DFT results

BaSrSnSe4 (barium strontium tin selenide) (#40) was studied in HSE06 hybrid DFT, where its calculated minimum direct energy gap equals 2.86 eV, its calculated fundamental gap including spin–orbit effects equals 2.72 eV and its calculated smallest same-k valence-to-conduction gap with SOC equals 2.72 eV.
BiCrO4Cl (#12) was studied in HSE06 hybrid DFT, where its calculated minimum direct energy gap equals 3.35 eV, its calculated fundamental gap including spin–orbit effects equals 2.99 eV and its calculated smallest same-k valence-to-conduction gap with SOC equals 3.19 eV.